HSE06 on r2SCAN geometries predicts that Si3N4 (P63/m) (β-Si3N4-type structure, in shear on (0001) along [-12-10], other stresses relaxed) (remark: the same calculation in r2SCAN missed its lab check) has an ideal shear strength (estimated at r2SCAN's peak strain) of 30.1 GPa. RPBE predicts that W (Im-3m) (under a constant hydrostatic pressure of 8 GPa, in shear on (112) along [-1-11], other stresses relaxed, stress and strain counted from the hydrostatic state) (remark: not checked against measurements) has an ideal shear strength (first peak of the true stress) of 18.0 GPa and an engineering shear strain at the peak stress of 17.5 %. RPBE predicts that cubic magnesium oxide (MgO) (Fm-3m) (pure shear stress on the (111) plane in the [1-10] direction) (remark: the same calculation in r2SCAN missed its lab check; in r2SCAN an instability sets in before the peak) has an ideal shear strength (first peak of the true stress) of 13.8 GPa. r²SCAN gives ordered Zn-for-Al substitution (1 per 8 Al sites) in aluminum nitride (AlN) (P6_3mc) (wurtzite phase, neutral Al7ZnN8 cell with P3m1 symmetry, sheared on the (10-10) plane in the [-12-10] direction, all other stresses relaxed to zero) (remark: not checked against measurements; earlier instabilities weren't tested) an ideal shear strength (first peak of the true stress) of 17.0 GPa, an engineering shear strain at the peak stress of 23.3 % and a change in the ideal shear strength from the pure host's of -14.7 %. RPBE gives an ordered alloy with Sn on 1 of 16 Si sites in Si (Fd-3m) (neutral Si15Sn cell of symmetry F-43m, in shear on (111) along [11-2], other stresses relaxed) (remark: not checked against measurements; earlier instabilities weren't tested) an ideal shear strength (first peak of the true stress) of 6.85 GPa, an engineering shear strain at the peak stress of 31.5 % and a change in the ideal shear strength from the pure host's of -12.2 %. RPBE predicts that ordered Be-for-Ga substitution (1 per 8 Ga sites) in gallium arsenide (GaAs) (F-43m) (neutral Ga7BeAs8 supercell, space group F-43m, (111)[11-2] shear, all other stress components relaxed) (remark: not checked against measurements; earlier instabilities weren't tested) has an ideal shear strength (first peak of the true stress) of 5.51 GPa, an engineering shear strain at the peak stress of 35 % and a change in the ideal shear strength from the pure host's of 3.9 %. HSE06 on r2SCAN geometries predicts that cubic boron nitride (BN) (F-43m) (pure shear stress on the (111) plane in the [11-2] direction) (remark: the same calculation in r2SCAN missed its lab check) has an ideal shear strength (estimated at r2SCAN's peak strain) of 72.7 GPa. GGA-PBEsol gives ordered Cd-for-Ga substitution (1 per 8 Ga sites) in gallium nitride (GaN) (P6_3mc) (wurtzite phase, neutral Ga7CdN8 cell with P3m1 symmetry, sheared on the (10-10) plane in the [-12-10] direction, all other stresses relaxed to zero) (remark: not checked against measurements; earlier instabilities weren't tested) an ideal shear strength (first peak of the true stress) of 14.7 GPa, an engineering shear strain at the peak stress of 24.5 % and a change in the ideal shear strength from the pure host's of -23.3 %.